First-principles data

With PBEsol, we obtain for a single Pd adatom on a 1-ML pseudomorphic Pd film on W(110) (remark: not checked against measurements; the added element's arrangement is assumed) an E_a for hopping along the fast-diffusion direction of 0.345 eV.
Calculations on a Cu monomer on Ta(110) with PBEsol (remark: the same calculation in r2SCAN+rVV10 missed its lab check on barriers) yield an E_a for hopping along the fast-diffusion direction of 0.341 eV.